## Zn4MnSe4Te (No. 82)
DFT-r2SCAN results
mean electron effective mass: 0.12 electron masses

## Ti3S4Se2 (No. 156)
HSE06+D3(BJ) results
remark: doubtful: it includes the strain energy of another functional's geometry
formation energy: -1.3 eV per atom

## Ga3Al5N7As (P3m1)
DFT-r2SCAN results
volume: 13 Å³ per atom

## B2 IrAl, uniaxially strained by +2% along [110]
PET-MAD-S 1.6 (machine-learned potential) results
volume: 14 Å³ per atom